First-principles data

Formula  System  Theory  Remark  Segregation energy from substitutional solution in bulk iridium (negative when the solute is bound) [eV]
Mn at the Ir Σ3 (111)[1-10] symmetric tilt GB (fcc)  replacing Ir at the grain-boundary plane, solute density 1/0.77 nm⁻²  r2SCAN  this method missed its lab check  -0.14